DFT results

[r2SCAN ΔSCF on r2SCAN+rVV10 geometries] (101) surface of α-cristobalite SiO2 with a single-silanol density of 4.9 nm⁻², surface O atom (bonded to Si, and to Al of the adsorbate; level with the adsorbate-free surface's top heavy atom) beside reacted Al(NMe2)3 (turned into C6H19AlN3 (with H from the slab, on O)), coverage 0.61 per nm² (remark: its lab check passed, but had no case like this; other products may be lower): O 1s core ionization energy (relative to the vacuum level of the surface with no adsorbate, calibrated using one experimental peak) = 536.75 eV, O 1s binding energy shift relative to the substrate peak = -1.22 eV, initial-state component of the O 1s binding energy shift with respect to the substrate line = -1.07 eV, final-state component of the O 1s CLS (referenced to the substrate line) = -0.15 eV
[PBEsol ΔSCF on r2SCAN+rVV10 geometries] monoclinic HfO2(-111) hydroxylated to 2.3 bridged and 2.3 terminal OH groups/nm², O atom (in C2H7OSi; bonded to H and Si, and to Hf of the surface) of the adsorbed product of the step O-SiMe2(NMe2)* + H2O → O-SiMe2(OH)* + HNMe2 (earlier: SiMe2(NMe2)2 binds at O-H and loses NMe2 as HNMe2), coverage 0.76 per nm² (remark: its lab check passed, but had no case like this; the product may have lower forms): O 1s core ionization energy (relative to the vacuum level of the surface with no adsorbate, calibrated using one experimental peak) = 538.19 eV, O 1s binding energy shift relative to the substrate peak = 2.84 eV
[PBEsol ΔSCF on r2SCAN+rVV10 geometries] hydroxyl-covered α-Al2O3(1-102) bearing 4.1 bridging and 4.1 terminal OH per nm², surface O atom (bonded to 3 Al; 1.4 Å below the surface's top heavy atom; one of 5 alike): O 1s core ionization energy (vacuum-level reference, calibrated using one measured peak) = 535.07 eV, O 1s binding energy shift relative to the substrate peak = -0.80 eV
[PBEsol ΔSCF on r2SCAN+rVV10 geometries] bare (0001)-oriented ruthenium surface, O atom (bonded to H and C, and to Ru of the surface) of intact adsorbed iPrOH, coverage 0.99 per nm²: O 1s binding energy (referenced to the Fermi level, calibrated to one measured line) = 532.77 eV